* interstitial O near the interface of amorphous ZrO2 on amorphous Al2O3, 4.4 Å into the amorphous ZrO2 from interface 2, bonded to 2 O + 1 Zr at charge +2, bonded to 3 Zr at charge -2: hybrid DFT (HSE06) (remark: one site in one model; this method missed its lab check; includes rebonding) E − EV of amorphous ZrO₂ for the vertical +1 → 0 transition 3.26 eV, lattice relaxation energy following the vertical +1 → 0 transition 1.90 eV, ΔQ (+1/0) 15.5 amu^½ Å
* O vacancy in the vicinity of the a-SiO₂/a-ZrO₂ interface, layer: amorphous ZrO₂, distance from interface 2: 4.7 Å, bonded atoms: 2 Zr: hybrid DFT (HSE06) (remark: one site in one model; a metastable level; the glass itself may hold the carrier; includes a wider rearrangement of the stack; not converged with the cell's size; an unsure charge correction; a lower structure may be missing; this method missed its lab check; includes rebonding) E − EV of amorphous ZrO₂ for the vertical +1 → +2 transition 2.90 eV, lattice relaxation energy following the vertical +1 → +2 transition 1.65 eV, ΔQ (+2/+1) 21.1 amu^½ Å